Simulation summary

compound  space group  system  theory  remark  result
antiferrodistortive strontium titanium oxide  -  Co_Ti, charge -2, spin 3/2, about Ci symmetry, nucleus: Co with 6 O at 2.05 Å, part of the defect and with the most spin  HSE06 hybrid DFT  not checked against measurements; some of the distortion may be the host's own  quadrupolar coupling constant C_Q of ⁵⁹Co 112 MHz; electric field gradient asymmetry parameter 0.62
monoclinic ZrO2  P21/c  Co on Zr's site, charge +1, spin 2, about C1 symmetry, nucleus: Co with 6 O at 1.73 to 2.19 Å, part of the defect and with the most spin  DD-PBE0 on HSE06 geometries  not checked against measurements; a lower, rearranged state exists; the ground state is unsure  quadrupolar coupling constant C_Q of ⁵⁹Co 145 MHz